First-principles data

Compound; Symmetry; Functional; Energy relative to the composition-weighted average of RbCd4As3 and RbCd4P3 in their R-3m forms [meV atom⁻¹]
monoclinic Rb2Cd8As5P; Pm; DFT-PBE; -0.502